First-principles data

gaseous Co(NMe2)2, name: bis(dimethylamido)cobalt / ωB97X-D3(BJ) / distance between the central Co atom and a coordinating N atom: 1.823 Å / N–Co–N angle: 180 deg
gaseous Co(NH2)2⁺, quintet, cation of: diamidocobalt / ωB97X-D3(BJ) / distance between the central Co atom and a coordinating N atom: 1.817 Å / N–Co–N angle: 180 deg